[DFT-r2SCAN] Ag13Sb12O37 (space group R3, rhombohedral): mass per unit volume = 6.86 g/cc, ΔE vs. competing phases = 41 meV/atom, cohesive energy of the solid = 3.87 eV/atom, N(EF) = 0.17 per eV per atom
[DFT-r2SCAN] Hf10AuC8S3 (space group C2/m): mass per unit volume = 11.27 g/cc, ΔE vs. competing phases = 57 meV/atom, cohesive energy of the solid = 7.37 eV/atom, N(EF) = 0.11 per eV per atom